Relaxed structures from a DFT study of a regular Si-O bond near the interface of SiO2 on 4H-SiC(11-20)

They can include metastable forms and reference structures, such as a clean host or a free molecule. Learned potentials proposed many of the starting structures, and made any amorphous part.

A reaction's end (C80H6O58Si106), relaxed in HSE06:
250
Lattice="10.6618 0 0 0 10.0772 0 0.455 0.5969 26.1351" pbc="T T T"
C 8.108 2.117 0.544
Si 2.801 0.153 0.631
C 2.826 2.076 0.599
C 6.419 9.521 0.62
Si 8.12 0.212 0.73
Si 4.573 5.19 0.737
C 4.55 7.078 0.667
Si 6.343 7.622 0.674
Si 1.024 2.636 0.776
Si 6.334 2.728 0.783
C 0.935 4.532 0.792
C 6.337 4.597 0.837
Si 9.924 5.355 0.804
C 10.052 7.223 0.754
C 1.08 9.515 0.759
Si 1.176 7.672 0.903
Si 9.021 2.73 2.148
Si 5.449 0.15 2.166
Si 0.128 0.173 2.231
Si 3.698 2.668 2.193
C 7.272 7.11 2.231
Si 9.048 7.773 2.243
C 3.675 9.617 2.202
C 9.017 9.66 2.241
C 5.461 2.037 2.267
C 0.119 2.057 2.268
C 3.685 4.552 2.253
C 9.028 4.622 2.283
Si 1.913 5.163 2.298
Si 7.252 5.226 2.322
Si 3.72 7.714 2.256
C 1.985 7.033 2.383
C 2.793 2.061 3.745
C 8.132 2.09 3.727
C 6.357 9.618 3.729
Si 2.801 0.169 3.752
Si 8.127 0.198 3.764
Si 1.012 2.681 3.798
Si 6.35 2.684 3.788
C 1.017 4.563 3.826
C 6.349 4.574 3.822
Si 4.578 5.201 3.788
Si 9.912 5.216 3.814
C 4.614 7.101 3.78
C 9.917 7.117 3.79
Si 1.037 7.722 3.829
Si 6.38 7.734 3.77
C 1.028 9.611 3.769
Si 0.132 0.171 5.309
Si 5.463 0.17 5.285
C 0.126 2.061 5.328
C 5.461 2.062 5.318
Si 3.683 2.686 5.293
Si 9.015 2.696 5.294
C 3.687 4.576 5.321
C 9.018 4.583 5.335
Si 1.914 5.206 5.342
Si 7.243 5.211 5.339
C 7.255 7.107 5.313
Si 3.7 7.726 5.309
Si 9.024 7.737 5.318
C 3.688 9.615 5.294
C 9.013 9.628 5.302
C 1.923 7.101 5.352
Si 2.797 0.171 6.834
Si 8.125 0.177 6.838
C 2.792 2.065 6.832
C 8.123 2.07 6.836
C 4.586 7.104 6.842
Si 6.359 7.731 6.842
C 1.019 9.619 6.849
C 6.35 9.619 6.83
Si 1.016 2.689 6.862
Si 6.347 2.69 6.853
C 1.022 4.578 6.872
C 6.352 4.579 6.867
Si 4.578 5.209 6.854
Si 9.91 5.214 6.861
C 9.915 7.11 6.853
Si 1.029 7.731 6.869
C 5.455 2.067 8.389
C 10.784 2.07 8.402
Si 3.678 2.689 8.371
Si 9.01 2.695 8.38
C 3.688 4.578 8.389
C 9.019 4.583 8.388
Si 1.914 5.212 8.402
Si 7.244 5.213 8.393
C 1.919 7.107 8.398
C 7.25 7.108 8.377
Si 3.694 7.729 8.372
Si 9.023 7.734 8.383
C 3.682 9.617 8.373
C 9.012 9.623 8.376
Si 5.458 10.25 8.371
Si 10.788 10.254 8.386
C 2.782 2.063 9.898
C 8.115 2.071 9.917
Si 1.009 2.695 9.945
Si 6.34 2.692 9.93
C 1.026 4.582 9.939
C 6.356 4.581 9.929
Si 4.582 5.209 9.922
Si 9.914 5.215 9.914
C 4.59 7.103 9.896
C 9.921 7.11 9.914
Si 1.03 7.736 9.926
Si 6.363 7.733 9.907
C 1.01 9.627 9.926
C 6.343 9.623 9.91
Si 2.787 10.248 9.91
Si 8.119 10.254 9.909
Si 3.663 2.686 11.426
C 9.029 4.586 11.443
C 7.278 7.111 11.434
Si 3.701 7.719 11.421
Si 9.047 7.743 11.447
C 3.674 9.609 11.448
C 9.003 9.63 11.444
Si 5.438 10.258 11.444
C 5.438 2.072 11.471
C 10.767 2.088 11.505
Si 8.997 2.698 11.452
C 3.691 4.568 11.456
Si 1.926 5.217 11.469
Si 7.252 5.214 11.455
C 1.926 7.111 11.454
Si 10.777 10.266 11.466
C 2.727 2.042 12.905
C 4.646 7.042 12.89
Si 6.379 7.747 12.941
C 8.078 2.055 12.982
Si 6.325 2.693 13.024
C 1.075 4.63 13.041
C 6.371 4.577 13.007
Si 4.592 5.166 12.998
Si 9.944 5.242 12.951
C 9.951 7.124 12.988
Si 1.069 7.754 13.001
C 0.994 9.63 13
C 6.3 9.637 12.975
Si 2.76 10.239 12.98
Si 8.078 10.236 12.973
Si 1.009 2.73 13.055
Si 3.568 2.603 14.42
Si 8.97 2.742 14.428
Si 3.857 7.692 14.387
C 9.026 4.623 14.45
Si 7.276 5.312 14.478
C 2.072 7.217 14.521
C 7.254 7.171 14.487
Si 9.012 7.716 14.505
C 3.708 9.533 14.476
C 8.981 9.569 14.453
Si 10.69 10.227 14.501
C 5.353 2.048 14.55
C 10.714 2.05 14.586
C 3.718 4.505 14.587
Si 1.987 5.341 14.577
Si 5.44 10.228 14.563
H 8.486 9.944 15.356
H 2.878 2.087 15.62
O 4.755 7.277 15.723
O 5.475 2.693 15.846
O 6.428 5.016 15.841
O 0.942 5.082 15.81
O 9.69 6.941 15.828
O 0.556 9.473 15.85
O 3.051 9.489 15.783
O 6.195 9.475 15.816
O 8.449 2.36 15.946
Si 9.983 5.334 15.883
O 0.321 2.455 15.973
Si 4.994 4.278 15.985
Si 6.29 7.831 15.963
Si 1.78 8.417 15.952
Si 9.669 2.835 16.938
O 9.554 4.457 17.18
O 1.664 7.62 17.34
O 4.377 4.566 17.432
O 6.936 7.499 17.416
H 1.484 4.372 17.471
H 1.932 2.992 17.914
O 1.537 3.8 18.244
O 9.61 2.08 18.324
Si 1.735 7.801 18.945
Si 7.168 8.107 18.915
Si 4.55 4.264 19.005
O 8.614 8.844 18.977
O 3.31 8.055 19.202
O 5.865 9.04 19.154
O 0.628 8.918 19.339
O 4.023 2.799 19.353
O 6.117 4.31 19.375
O 3.751 10.435 19.642
O 1.409 6.488 19.835
Si 9.308 2.119 19.905
O 3.769 5.342 19.888
Si 4.417 9.014 19.863
Si 9.838 9.205 19.996
O 7.194 7.062 20.137
O 7.764 2.453 20.187
Si 3.329 1.724 20.306
O 1.736 1.926 20.314
O 9.682 0.66 20.432
O 10.183 3.192 20.722
Si 6.873 3.697 20.668
Si 2.471 5.693 20.774
Si 1.003 2.974 21.3
O 7.738 4.868 21.345
O 1.768 4.388 21.39
O 9.748 8.424 21.398
O 4.592 8.633 21.419
Si 7.179 6.354 21.591
O 5.81 3.252 21.778
O 3.747 1.754 21.857
O 3.022 6.595 22.012
O 5.668 6.367 22.179
Si 4.403 7.355 22.39
Si 5.027 2.21 22.704
O 8.121 7.019 22.721
O 1.008 2.326 22.797
Si 9.006 8.361 22.822
O 5.941 0.938 23.017
O 8.018 9.587 23.151
O 4.387 7.881 23.915
Si 7.227 0.666 23.952
O 8.111 2.026 23.967
O 10.141 8.278 23.981
O 4.553 2.904 24.07
O 10.053 3.79 24.084
Si 0.867 3.144 24.176
O 2.236 4.022 24.364
O 7.6 4.557 24.468
Si 8.662 3.31 24.779
Si 3.646 3.666 25.144
Si 3.958 8.345 25.388
Si 10.305 8.976 25.421
O 6.496 10.473 25.403
Si 7.77 5.79 25.532
O 7.447 7.408 25.485
O 3.874 9.982 25.498
O 9.15 10.106 25.548
O 0.771 2.454 25.644
O 4.322 5.091 25.557
O 0.967 9.953 25.554
O 9.377 5.649 25.709
O 2.471 7.743 25.722
H 6.021 2.886 25.753
H 1.914 5.528 26.055

A reaction's end (C80H6O58Si106), relaxed in HSE06:
250
Lattice="10.6618 0 0 0 10.0772 0 0.455 0.5969 26.1351" pbc="T T T"
C 8.093 2.112 0.538
Si 2.792 0.149 0.625
C 2.816 2.071 0.576
C 6.405 9.514 0.601
Si 8.102 0.206 0.729
Si 4.558 5.184 0.733
C 4.54 7.071 0.663
Si 6.331 7.613 0.662
Si 1.009 2.623 0.75
Si 6.316 2.717 0.774
C 0.916 4.52 0.781
C 6.318 4.587 0.832
Si 9.907 5.345 0.806
C 10.051 7.213 0.771
C 1.076 9.508 0.764
Si 1.181 7.662 0.89
Si 9 2.717 2.142
Si 5.428 0.135 2.153
Si 0.108 0.157 2.227
C 0.099 2.041 2.245
Si 3.676 2.654 2.179
C 3.662 4.537 2.242
C 7.254 7.095 2.224
Si 3.703 7.7 2.249
Si 9.031 7.759 2.248
C 3.655 9.603 2.195
C 8.996 9.645 2.238
C 5.439 2.022 2.253
C 9.005 4.606 2.28
Si 1.89 5.145 2.29
Si 7.229 5.211 2.318
C 1.97 7.014 2.376
Si 2.772 0.149 3.741
C 2.763 2.041 3.727
C 8.103 2.07 3.716
C 6.329 9.598 3.718
Si 8.098 0.178 3.759
Si 0.982 2.661 3.782
Si 6.321 2.663 3.779
C 0.987 4.542 3.815
C 6.319 4.553 3.814
Si 4.549 5.181 3.782
Si 9.882 5.195 3.813
C 4.588 7.08 3.773
C 9.889 7.096 3.793
Si 1.009 7.7 3.82
Si 6.353 7.714 3.764
C 1 9.59 3.763
Si 0.094 0.145 5.3
Si 5.426 0.144 5.275
C 5.424 2.036 5.305
C 10.75 2.035 5.309
Si 3.646 2.66 5.28
Si 8.978 2.67 5.286
C 3.65 4.55 5.31
C 8.98 4.557 5.329
Si 1.877 5.179 5.334
Si 7.206 5.185 5.337
C 1.887 7.075 5.344
C 7.218 7.081 5.311
Si 3.664 7.7 5.299
Si 8.987 7.711 5.318
C 3.652 9.589 5.283
C 8.975 9.602 5.297
C 2.747 2.034 6.814
C 8.078 2.039 6.825
Si 0.97 2.658 6.848
Si 6.302 2.659 6.846
Si 4.534 5.178 6.846
C 4.541 7.072 6.83
Si 6.313 7.7 6.841
C 0.973 9.588 6.839
C 6.304 9.588 6.824
Si 2.751 10.217 6.82
Si 8.08 10.223 6.831
C 0.976 4.547 6.86
C 6.307 4.548 6.861
Si 9.864 5.182 6.858
C 9.868 7.078 6.852
Si 0.982 7.7 6.859
C 5.402 2.03 8.38
C 10.731 2.033 8.385
Si 3.625 2.653 8.357
Si 8.956 2.658 8.373
C 3.635 4.541 8.375
C 8.966 4.546 8.382
Si 1.861 5.175 8.392
Si 7.192 5.176 8.392
C 1.864 7.071 8.388
C 7.195 7.072 8.384
Si 3.639 7.692 8.353
Si 8.968 7.698 8.38
C 3.629 9.58 8.358
C 8.957 9.587 8.37
Si 5.404 10.213 8.366
Si 10.733 10.218 8.373
C 2.723 2.021 9.877
C 8.053 2.029 9.907
Si 6.28 2.65 9.928
Si 0.948 2.653 9.93
C 0.965 4.54 9.925
C 6.297 4.54 9.925
Si 4.523 5.166 9.909
Si 9.852 5.173 9.912
C 4.527 7.058 9.869
C 9.853 7.068 9.913
Si 0.962 7.694 9.914
Si 6.299 7.69 9.919
C 0.946 9.586 9.913
C 6.28 9.579 9.91
Si 2.725 10.207 9.89
Si 8.055 10.212 9.903
Si 3.599 2.638 11.409
Si 8.927 2.651 11.447
C 3.628 4.52 11.439
C 8.962 4.537 11.438
C 1.852 7.065 11.441
Si 3.631 7.673 11.378
Si 8.962 7.695 11.445
C 3.604 9.562 11.425
C 8.927 9.583 11.436
Si 5.372 10.205 11.448
Si 10.699 10.22 11.447
C 5.375 2.023 11.471
C 10.696 2.041 11.485
Si 1.861 5.169 11.456
Si 7.186 5.167 11.46
C 7.196 7.064 11.465
C 4.569 6.985 12.838
C 2.649 1.991 12.872
Si 9.869 5.189 12.949
Si 2.667 10.195 12.94
C 8.009 2.002 12.983
Si 6.254 2.638 13.035
Si 0.935 2.679 13.033
C 6.311 4.531 13.012
C 1.003 4.576 13.019
Si 4.527 5.108 12.983
C 9.842 7.07 12.98
Si 0.948 7.701 12.973
Si 6.304 7.688 13.006
C 0.904 9.578 12.979
C 6.23 9.574 12.988
Si 8.005 10.18 12.974
Si 3.663 7.645 14.231
Si 3.481 2.531 14.4
Si 8.903 2.687 14.43
C 3.606 9.472 14.418
C 5.263 1.959 14.548
C 8.971 4.565 14.459
Si 7.217 5.257 14.504
C 1.921 7.16 14.484
Si 8.937 7.651 14.536
C 8.902 9.51 14.452
Si 10.607 10.177 14.484
C 10.648 1.995 14.568
C 3.652 4.432 14.56
Si 1.912 5.265 14.555
C 7.157 7.119 14.608
Si 5.341 10.134 14.562
H 8.419 9.886 15.362
O 4.497 7.063 15.529
H 2.77 2.022 15.588
O 2.974 9.425 15.728
O 6.387 4.855 15.839
O 0.919 4.987 15.808
O 9.71 6.865 15.796
O 0.474 9.437 15.844
O 5.349 2.577 15.864
Si 9.974 5.257 15.884
Si 1.69 8.384 15.919
O 5.969 9.383 15.869
O 8.397 2.293 15.958
O 10.934 2.383 15.954
Si 4.929 4.175 15.957
H 4.027 6.727 16.294
Si 6.443 7.855 16.287
Si 9.635 2.762 16.925
O 9.553 4.381 17.189
O 7.733 8.142 17.296
O 4.322 4.574 17.389
O 1.717 7.66 17.358
O 5.661 7.121 17.573
H 4.78 7.407 17.834
O 9.669 2.051 18.34
Si 1.907 7.94 18.943
Si 7.478 8.373 18.894
Si 4.644 4.334 18.954
O 3.528 8.167 19.064
O 6.094 9.21 19.204
O 4.048 2.915 19.331
O 6.213 4.29 19.298
O 8.829 9.194 19.251
O 0.881 9.102 19.413
O 3.864 0.458 19.574
O 3.905 5.455 19.827
O 1.593 6.637 19.849
Si 4.602 9.15 19.818
Si 9.441 2.236 19.928
O 7.455 7.165 19.983
O 1.805 2.051 20.243
O 7.89 2.496 20.242
Si 10.129 9.444 20.155
Si 3.389 1.805 20.251
O 10.008 0.903 20.612
O 10.314 3.429 20.583
Si 6.947 3.738 20.637
Si 2.636 5.796 20.764
Si 1.088 3.101 21.24
O 1.922 4.479 21.329
O 7.796 4.945 21.256
Si 7.339 6.473 21.436
O 4.638 8.771 21.385
O 10.068 8.623 21.53
O 5.876 3.306 21.75
O 3.803 1.808 21.806
O 5.836 6.564 22.048
O 3.191 6.659 22.011
Si 4.544 7.48 22.354
O 8.31 7.076 22.568
Si 5.078 2.256 22.668
O 1.024 2.44 22.724
Si 9.134 8.426 22.82
O 5.987 0.979 22.986
O 8.073 9.601 23.139
Si 7.26 0.674 23.934
O 4.483 7.94 23.902
O 8.147 2.03 23.963
O 4.569 2.934 24.032
O 10.167 8.244 24.047
Si 0.87 3.184 24.144
O 10.052 3.819 24.078
O 2.244 4.048 24.349
O 7.594 4.556 24.457
Si 8.668 3.321 24.779
Si 3.652 3.669 25.122
Si 3.974 8.353 25.372
O 6.505 10.469 25.375
O 4.319 5.094 25.545
Si 7.752 5.783 25.53
O 7.427 7.398 25.467
Si 10.302 8.972 25.459
O 3.875 9.988 25.492
O 0.777 2.453 25.596
O 0.96 9.949 25.564
O 9.146 10.102 25.554
H 6.008 2.876 25.739
O 9.357 5.646 25.715
O 2.482 7.75 25.698
H 1.893 5.523 26.047
